Calculated properties

LDA gives a bilayer of BiTeI (Te-Bi-I from the bottom) on BiTeI (I-Bi-Te from the bottom) sliding from AcB CaB to AcB AbC stacking (sites lettered from the bottom, anions in capitals) (remark: not checked against measurements; the LDA lacks long-range dispersion) an interlayer binding energy of 14.22 meV/Å².

optB86b-vdW gives a stack of α-In2Se3 (fourfold side down), α-In2Se3 (fourfold side up) and α-In2Se3 (fourfold side down) (bottom to top) in AbBcA BaCcB CaAbC stacking (sites lettered from the bottom, anions in capitals) (remark: not checked against measurements; sensitive to the choice of valence shells) an interlayer binding energy (per interface) of 19.45 meV/Å².

optB86b-vdW predicts that a 5-layer stack of WSe2 in AbA CaC AcA CaC AcA stacking (sites lettered from the bottom, anions in capitals) (remark: not checked against measurements; sensitive to the choice of valence shells) has an interlayer binding energy (per interface) of 25.28 meV/Å².

optB86b-vdW predicts that a bilayer of BiTeBr (Br-Bi-Te from the bottom) on BiTeBr (Te-Bi-Br from the bottom) sliding from AbC AcB to AbC BaC stacking (sites lettered from the bottom, anions in capitals) (remark: not checked against measurements; sensitive to the choice of valence shells) has an interlayer binding energy of 15.40 meV/Å², a sliding barrier of 19.46 meV per unit cell, a sliding barrier per area of 1.235 meV/Å² and a peak interlayer shear stress of 255 MPa.

optB86b-vdW gives a bilayer of GaSe-type GaInS2 (S-Ga-In-S from the bottom) on SnS2 sliding from AbC AccA to AbC BaaB stacking (sites lettered from the bottom, anions in capitals, strained to a common lattice) (remark: not checked against measurements; this method probably binds layers somewhat too strongly) an interlayer binding energy (in AbC AccA stacking) of 19.31 meV/Å², a sliding barrier (out of AbC AccA stacking) of 17.64 meV per unit cell, a sliding barrier per area (out of AbC AccA stacking) of 1.491 meV/Å² and a sliding barrier (out of AbC BaaB stacking) of 15.15 meV per unit cell.

rev-vdW-DF2 gives the AbC AbC → AbC BcA sliding path of parallel bilayer MgCl$_{2}$ (sites lettered from the bottom, anions in capitals) (remark: not checked against measurements; this method probably binds layers somewhat too strongly) an interlayer binding energy (in AbC AbC stacking) of 12.11 meV/Å², a sliding barrier (out of AbC AbC stacking) of 9.78 meV per unit cell, a sliding barrier per area (out of AbC AbC stacking) of 0.855 meV/Å² and a sliding barrier (out of AbC BcA stacking) of 8.79 meV per unit cell.

optB86b-vdW predicts that few-layer WS$_{2}$ (N = 5) with AbA BcB CaC BcB AbA stacking (sites lettered from the bottom, anions in capitals) (remark: not checked against measurements; this method probably binds layers somewhat too strongly) has an interlayer binding energy (per interface) of 25.10 meV/Å².

rev-vdW-DF2 predicts that polar α-In$_{2}$Se$_{3}$-type monolayer Ga$_{2}$Se$_{3}$ covered with a monolayer of PtSe$_{2}$ (1×1 on 1×1 cells, the polar layer strained to fit, the polar layer's dipole away from PtSe2, which lies on its sixfold side) (remark: not checked against measurements; sensitive to the choice of valence shells) has an interlayer binding energy of 20.08 meV/Å² and an interlayer spacing between the facing atomic planes of 2.890 Å.